Relaxed structures from a DFT study of Ge on Zn's site in MgZnO2 (Pmc21)

They can include metastable forms and reference structures, such as a clean host or a free molecule. Learned potentials proposed many of the starting structures, and made any amorphous part.

A periodic cell (GeMg16O32Zn15, charge +2), relaxed in DD-RSH-CAM with forces of up to 0.12 eV/Å left:
64
Lattice="-6.5291 5.614 5.1527 -6.5291 5.614 -5.1527 -6.5291 -5.614 5.1527" pbc="T T T"
Mg -6.512 4.619 -2.591
O -8.149 3.771 -1.999
O -4.898 3.753 -1.983
O -9.773 6.521 -1.964
Mg -9.752 0.921 -0.014
Mg -6.52 0.952 -0.005
Mg -3.276 0.951 -0.004
Zn -8.153 3.75 -0.013
Zn -4.899 3.734 0.013
Zn -11.428 3.838 -0.033
Mg -13.06 6.562 0.01
Mg -9.795 6.562 0.01
Zn -11.427 9.347 -0.015
O -8.168 1.858 0.589
O -4.899 1.855 0.598
O -13.057 4.678 0.613
O -9.798 4.677 0.613
O -6.533 4.709 0.592
O -11.428 7.469 0.58
O -13.052 10.317 0.615
O -11.425 1.841 0.799
Zn -14.784 1.927 2.541
Zn -8.071 1.926 2.541
Mg -9.815 -0.992 2.562
Mg -6.54 -0.952 2.567
Mg -3.257 -0.951 2.566
Ge -11.432 1.859 2.566
Zn -4.898 1.863 2.584
Mg -13.102 4.674 2.564
Mg -9.751 4.678 2.564
Mg -6.519 4.675 2.572
Zn -14.682 7.486 2.576
Zn -11.428 7.479 2.567
O -12.872 1.018 3.126
O -9.986 1.023 3.123
O -11.425 3.542 3.079
O -4.898 -1.867 3.165
O -8.178 -1.842 3.153
O -6.552 0.907 3.188
O -14.697 3.758 3.164
O -8.159 3.757 3.164
O -4.899 3.752 3.153
O -16.333 6.548 3.191
O -13.052 6.514 3.179
O -9.803 6.517 3.18
Mg -6.572 -4.692 5.141
Zn -8.172 -1.864 5.14
Mg -13.057 0.956 5.206
Mg -9.798 0.955 5.204
Zn -14.704 3.742 5.16
Zn -8.15 3.743 5.16
Zn -11.428 3.745 5.257
O -8.158 -3.756 5.741
O -9.794 -0.905 5.744
O -14.686 1.854 5.729
O -11.427 1.861 5.724
O -8.17 1.854 5.727
O -13.054 4.687 5.737
O -9.803 4.686 5.736
O -16.331 4.704 5.768
Mg -9.808 -0.94 7.724
Zn -14.701 1.873 7.729
Zn -11.428 1.866 7.723
O -13.05 0.935 8.346

A periodic cell (GeMg16O32Zn15), relaxed in DD-RSH-CAM:
64
Lattice="-6.5291 5.614 5.1527 -6.5291 5.614 -5.1527 -6.5291 -5.614 5.1527" pbc="T T T"
Mg -6.508 4.703 -2.555
O -8.14 3.784 -1.998
O -4.898 3.76 -2.005
O -9.752 6.555 -1.982
O -11.427 1.876 -0.327
Mg -9.782 0.936 -0.15
Zn -11.428 3.777 -0.126
Mg -6.535 0.96 -0.003
Mg -3.262 0.959 -0.002
Zn -8.196 3.735 -0.003
Zn -4.899 3.731 -0.012
Mg -9.802 6.555 -0.012
Zn -11.427 9.384 0.008
O -8.195 1.842 0.586
O -4.899 1.851 0.595
O -6.544 4.646 0.583
O -13.035 4.692 0.623
O -9.821 4.691 0.622
O -11.427 7.482 0.56
O -13.055 10.347 0.619
Mg -6.568 -0.911 2.533
Mg -3.229 -0.911 2.532
Mg -6.55 4.601 2.54
Mg -9.817 -0.911 2.598
Ge -11.427 1.843 2.559
Zn -14.647 1.867 2.581
Zn -8.209 1.868 2.581
Zn -4.898 1.854 2.585
Mg -13.048 4.648 2.598
Mg -9.808 4.648 2.598
Zn -14.622 7.501 2.555
Zn -11.428 7.491 2.551
O -4.898 -1.698 3.021
O -16.182 6.455 3.027
O -8.186 -1.83 3.155
O -6.575 0.942 3.17
O -14.669 3.73 3.156
O -8.187 3.73 3.156
O -4.898 3.745 3.165
O -13.016 6.517 3.184
O -9.839 6.517 3.185
O -12.935 0.988 3.343
O -9.921 0.987 3.343
O -11.427 3.596 3.275
Mg -6.544 -4.677 5.003
Zn -8.13 -1.879 5.149
Mg -6.523 0.942 5.14
Zn -14.714 3.753 5.148
Zn -8.141 3.754 5.148
Zn -11.428 3.72 5.324
Mg -13.049 0.955 5.354
Mg -9.806 0.955 5.354
O -8.131 -3.772 5.739
O -9.783 -0.969 5.735
O -14.732 1.875 5.726
O -8.123 1.875 5.725
O -13.088 4.711 5.727
O -9.767 4.71 5.726
O -16.329 4.732 5.771
O -11.428 1.861 5.896
Mg -9.776 -1.013 7.692
Zn -14.762 1.886 7.708
Zn -11.428 1.878 7.94
O -13.202 0.841 8.179

A periodic cell (GeMg16O32Zn15, charge +1, net moment 1 μB), relaxed in DD-RSH-CAM with forces of up to 0.21 eV/Å left:
64
Lattice="-6.5291 5.614 5.1527 -6.5291 5.614 -5.1527 -6.5291 -5.614 5.1527" pbc="T T T"
Mg -6.514 4.625 -2.591
O -8.149 3.77 -2
O -4.898 3.752 -1.986
O -9.776 6.522 -1.966
Mg -9.754 0.924 -0.013
Mg -6.521 0.95 -0.007
Mg -3.276 0.95 -0.007
Zn -4.898 3.737 0.011
Zn -11.427 3.83 -0.032
Zn -8.159 3.751 -0.012
Mg -13.061 6.566 0.005
Mg -9.794 6.566 0.006
Zn -11.427 9.352 -0.015
O -8.164 1.859 0.585
O -4.899 1.855 0.593
O -13.056 4.688 0.613
O -9.799 4.688 0.613
O -6.532 4.706 0.594
O -11.428 7.471 0.578
O -13.053 10.318 0.614
O -11.428 1.837 0.785
Zn -14.768 1.916 2.545
Zn -8.087 1.916 2.545
Mg -9.812 -0.99 2.561
Mg -6.541 -0.949 2.568
Mg -3.256 -0.949 2.568
Ge -11.427 1.858 2.558
Zn -4.899 1.86 2.582
Mg -13.099 4.672 2.564
Mg -9.756 4.672 2.564
Mg -6.519 4.674 2.572
Zn -14.684 7.484 2.578
Zn -11.428 7.477 2.567
O -12.875 1.012 3.134
O -9.981 1.012 3.134
O -11.428 3.546 3.082
O -4.899 -1.863 3.16
O -8.177 -1.843 3.153
O -6.551 0.909 3.186
O -14.698 3.758 3.161
O -8.157 3.758 3.162
O -4.898 3.752 3.151
O -16.331 6.543 3.192
O -13.051 6.512 3.178
O -9.805 6.513 3.178
Mg -6.572 -4.691 5.14
Zn -8.167 -1.863 5.141
Mg -13.06 0.952 5.207
Mg -9.795 0.952 5.206
Zn -14.701 3.745 5.159
Zn -8.154 3.745 5.159
Zn -11.427 3.746 5.252
O -8.162 -3.755 5.738
O -9.793 -0.908 5.746
O -14.688 1.856 5.73
O -11.428 1.858 5.725
O -8.168 1.856 5.73
O -13.055 4.692 5.741
O -9.8 4.692 5.741
O -16.33 4.704 5.767
Mg -9.807 -0.941 7.724
Zn -14.7 1.87 7.731
Zn -11.428 1.865 7.726
O -13.053 0.929 8.345
